[r2SCAN ΔSCF on r2SCAN+rVV10 geometries] clean Mo(110), C atom (in C14H20HfO; bonded to H and 2 C, and to 2 Mo of the surface; one of 3 alike) of reacted Hf(MeCp)2Me(OMe) (rearranged), surface coverage 0.65 nm⁻² (remark: its lab check passed, but had no case like this; other products may be lower): C 1s binding energy (referenced to the Fermi level, calibrated to one measured line) = 284.10 eV
[harmonic transition-state theory on rev-vdW-DF2] reaction TiCpCl3* → Ti(cyclo[CCHCHCHCH])Cl3* + H* on Si-terminated C54-TiSi2(111) precovered with 8.8 Si per nm², slab cell with a surface area of 1.36 nm² (remark: this method missed its lab check on clean surfaces' barriers; the barrier may be far too high, as the top wasn't joined to the reactant; no saddle, as the path falls straight to the products; may be too fast, as any rise to the separated fragments isn't counted): log10 k_fwd (s⁻¹) at 200 °C = 2.8, log10 k_fwd (s⁻¹) at 300 °C = 4.4, log10 k_fwd (s⁻¹) at 400 °C = 5.6, log10 of the reaction probability per gas-surface collision at 300 °C = -8.0
[PBEsol on r2SCAN geometries] tin interstitial in amorphous Ta2O5, in charge state +2, mean value across supercells (remark: not checked against measurements; a learned potential made the glass): activation barrier for moving 10 Å from the ground-state site = 2.44 eV
[transition-state theory on RPBE with r2SCAN+rVV10's prefactor] a single Au adatom on Zn(0001) (remark: the same calculation in r2SCAN+rVV10 missed its lab check on barriers; the prefactor is assumed, and may be tenfold off): rate per path of the adatom exchange mechanism with a surface-layer atom at 25 °C = 290 s⁻¹, rate per path of the adatom exchange mechanism with a surface-layer atom at 100 °C = 25000 s⁻¹, rate per path of the adatom exchange mechanism with a surface-layer atom at 250 °C = 4e+06 s⁻¹, rate per path of the adatom exchange mechanism with a surface-layer atom at 400 °C = 6.7e+07 s⁻¹
[r2SCAN+rVV10] H-terminated Ge(111) (one H per surface Ge atom), etch step (*Ge)SiCl3 → *GeCl + SiCl2(g) (SiCl2 leaving), A_cell = 1.25 nm² (remark: this method missed its lab check on desorption): ΔE_rxn (to separated products) = 2.32 eV
[DFT-r2SCAN] monoclinic HfO2 in P2_1/c, monoclinic, vacancy-carbon pair (V_O–C_O), at O sites with 4 Hf neighbors (average 2.20 Å) and 3 Hf neighbors (average 2.08 Å), spin moment 1 μB in the +3 charge state and 0 μB in the +2 charge state, with the +3 charge state in a metastable structure (remark: it has rearranged away from the named sites; one charge is never the lowest (negative U); the host also self-traps holes; such barriers missed their lab check, and real ones can be far lower): classical thermal barrier for hole capture from the 1D configuration-coordinate model, starting charge state +2 = 0.02 eV, Marcus hole-capture barrier, q = +2 = 0.02 eV
[B2GP-PLYP-D3(BJ)//ωB97X-D3(BJ)] the gas-phase dissociative electron attachment e⁻ + Si(OMe)3(Me-amd) → Si(OMe)3⁻ + Me-amd, Me-amd: N,N'-dimethylacetamidinato (remark: not checked against measurements): 0 K thermochemical threshold energy = 3.20 eV
[ωB97M-V/SMD//B3LYP-D4] the aqueous cleavage of the Si-Ge bond of SiH2(GeH3)-GeH3 (a cluster model of SiGe) by F⁻ with NH4⁺, 3 further explicit waters, etchant at 1 mol/L, its parts already together, associative path (remark: this method missed its lab check): ΔG of the product complex vs. separated reactants (25 °C) = -13.8 kJ/mol
[ωB97X-D3(BJ)] intermediate in the gas-phase ligand-exchange reaction TaI5 + Al(N(CH3)2)3 → Ta(N(CH3)2)I4 + Al(N(CH3)2)2I, spin multiplicity 1, containing both the breaking and the forming bonds: Ta–I distance (bond broken in the reaction) = 2.85 angstrom, Mayer bond order of the Ta–I bond broken in the reaction = 0.76, Al–N distance (bond broken in the reaction) = 1.98 angstrom, Mayer bond order of the Al–N bond broken in the reaction = 0.58, r_Ta–N (bond formed during the reaction) = 2.24 angstrom, Mayer bond order of the Ta–N bond formed in the reaction = 0.62
[PBEsol on r2SCAN geometries] Ni2Al3 in P-3m1, Au migration by the vacancy mechanism, on Ni's site, paired with a vacancy of Ni (remark: the same calculation in r2SCAN missed its lab check; the whole cell distorts, so it may depend on the cell's size; an upper bound): extrinsic diffusion activation energy (fixed vacancy concentration) = 2.60 eV
[TASK on r2SCAN geometries] InGaZnO4 (R3m) with H on 1% of the O sites (4.9×10²⁰ cm⁻³), crystal with Ga and Zn in separate layers, periodic array of neutral dopants, site beside 1 Ga and 3 Zn, at the undoped r2SCAN lattice, no spin-orbit coupling (remark: the same calculation in HSE06 missed its lab check): Fermi level with the valence band maximum set to zero = 3.384 eV, doping-induced increase in optical bandgap = 0.721 eV, optical (conductivity) effective mass of electrons = 0.395 mₑ, Drude plasma frequency = 1.31 eV
[PBEsol on r2SCAN geometries] WN in Pm-3m, Cr migration by the interstitial mechanism: magnetic moment of Cr at the transition state = 1.22 μB